Calculated properties

ordered Zr2Se0.75S0.25 (Imm2) was studied in PET-MAD-S 1.6 (machine-learned potential), where its atomic volume equals 22 A^3/atom.